DFT results

O interstitial near the amorphous HfO$_2$/amorphous InGaZn$_4$O$_7$ interface (depth 0.1 Å in amorphous InGaZn$_4$O$_7$ measured from interface 2, 2 O bonds in the +2 charge state, 1 Ga + 1 Hf + 1 Zn bonds in the -2 charge state) was studied in HSE06 (remark: one site in one model; not converged with the cell's size; this method missed its lab check), where its effective correlation energy U (charge -1) equals -1.12 eV.
substitutional nitrogen (N_O) near the interface in an amorphous SiO$_2$-on-InGaZnO$_4$ stack, both layers amorphous (at a depth of 1.3 Å in amorphous InGaZnO$_4$ from interface 1, with 1 Ga and 2 In nearest neighbors) was studied in TASK (remark: one site in one model; includes a wider rearrangement of the stack; not converged with the cell's size; the same calculation in HSE06 missed its lab check), where its effective correlation energy U (charge +2) equals -0.39 eV and its effective correlation energy U (charge +1) equals -0.74 eV.
Within HISS, an N-vacancy defect near the interface of pseudomorphically strained Al$_{0.5}$Ga$_{0.5}$N on GaN(0001) (d = 0.9 Å from interface 2 into GaN, (000$\bar{1}$) N-face of GaN abutting Al$_{0.5}$Ga$_{0.5}$N, NN: 1 Al + 3 Ga) (remark: one site in one model; the same calculation in HSE06 missed its lab check) is found to have an effective correlation energy U (charge +2) of -0.16 eV, an effective correlation energy U (charge +1) of 2.81 eV and an effective correlation energy U (charge 0) of 0.17 eV.
V_Ga near the SiO$_2$/Al$_{0.25}$Ga$_{0.75}$N interface on the polar faces of Al$_{0.25}$Ga$_{0.75}$N (0.8 Å into the Al0.25Ga0.75N from interface 1, the metal face, (0001), of Al0.25Ga0.75N against SiO2, at a site bonded to 3 N + 1 O) was studied in HSE06 (remark: one site in one model; includes a wider rearrangement of the stack; not converged with the cell's size; this method missed its lab check), where its effective correlation energy U (charge 0) equals -0.12 eV, its effective correlation energy U (charge -1) equals 0.05 eV and its effective correlation energy U (charge -2) equals 0.54 eV.